Simulation summary

DFT (PBEsol) gives the (110) face of TiNbCN (I4_1md, tetragonal) (6.1 Å thick layer) a calculated bandgap of 0.00 eV. optPBE-vdW predicts that a sheet of WMo2S3Te3 (Cm) (1 layer) has a calculated bandgap of 1.11 eV. DFT (PBEsol) gives the (10-11) surface of Ta7Fe6 (R-3m) (4.2 Å film) a calculated bandgap of 0.00 eV. hybrid DFT (HSE06) predicts that the (110) face of ScRuNiZn (F-43m, cubic) (8.6 Å thick layer) has a calculated bandgap of 0.00 eV.